DFT results

gaseous C3F3⁺, singlet, cation of: trifluoropropargyl radical by ωB97X-D3(BJ) → min. signed Hirshfeld charge on one F atom 0.10 e, maximum F partial atomic charge (Hirshfeld) 0.14 e, min. signed Hirshfeld charge on one C atom -0.05 e, maximum C partial atomic charge (Hirshfeld) 0.40 e
gaseous CHF=CF, name: 1,2-difluorovinyl radical by ωB97X-D3(BJ) → min. signed Hirshfeld charge on one F atom -0.08 e, maximum F partial atomic charge (Hirshfeld) -0.02 e, charge from Hirshfeld population analysis on the C atom with no H attached 0.03 e, sum of Hirshfeld atomic charges in the CH group 0.07 e, min. Hirshfeld spin on one F atom 0.03, most positive spin population of an individual fluorine atom from Hirshfeld analysis 0.15
gaseous C2F3Cl⁺, doublet, cation of: chlorotrifluoroethylene by ωB97X-D3(BJ) → min. signed Hirshfeld charge on one F atom 0.06 e, maximum F partial atomic charge (Hirshfeld) 0.08 e, min. signed Hirshfeld charge on one C atom 0.17 e, maximum C partial atomic charge (Hirshfeld) 0.30 e, Cl Hirshfeld charge 0.29 e, min. Hirshfeld spin on one F atom 0.08
gaseous CF3CH2OCF2CHF2⁺, doublet, cation of: 1,1,2,2-tetrafluoroethyl 2,2,2-trifluoroethyl ether by ωB97X-D3(BJ) → min. signed Hirshfeld charge on one F atom -0.07 e, maximum F partial atomic charge (Hirshfeld) 0.03 e, q_min (Hirshfeld, one C atom without attached H) 0.24 e, maximum partial charge (Hirshfeld) on one C with no bonded H neighbors 0.31 e, sum of Hirshfeld atomic charges in the CH₂ group 0.25 e, O Hirshfeld charge -0.06 e
gaseous 1,3-C4F6, name: hexafluoro-1,3-butadiene by ωB97X-D3(BJ) → min. signed Hirshfeld charge on one F atom -0.06 e, maximum F partial atomic charge (Hirshfeld) -0.03 e, min. signed Hirshfeld charge on one C atom -0.01 e, maximum C partial atomic charge (Hirshfeld) 0.14 e
gaseous CF3CH2CHF2⁺, doublet, cation of: 1,1,1,3,3-pentafluoropropane by ωB97X-D3(BJ) (remark: the ion is at best metastable) → min. signed Hirshfeld charge on one F atom -0.04 e, maximum F partial atomic charge (Hirshfeld) 0.07 e, sum of Hirshfeld atomic charges in the CH group 0.43 e, sum of Hirshfeld atomic charges in the CH₂ group 0.28 e, charge from Hirshfeld population analysis on the C atom with no H attached 0.23 e, min. Hirshfeld spin on one F atom 0.00